Task: estimate the DFT (PBEsol) result for Cu(111) with Mn in a quarter of its top layer (remark: the added element's arrangement is assumed).
Answer: d-band centre of top-layer Cu with respect to EF -2.75 eV and d-band centre of top-layer Mn with respect to EF -0.84 eV

Task: estimate the DFT (PBEsol) result for Rh(111) with a top layer of composition Rh0.75Cu0.25 (remark: the added element's arrangement is assumed).
Answer: d-band centre of top-layer Cu with respect to EF -2.19 eV and d-band centre of top-layer Rh with respect to EF -1.72 eV

Task: estimate the r2SCAN+rVV10 result for Ir(111) with a top layer of composition Ir0.75Cu0.25 (remark: the added element's arrangement is assumed).
Answer: d-band centre of top-layer Cu with respect to EF -2.48 eV and d-band centre of top-layer Ir with respect to EF -2.13 eV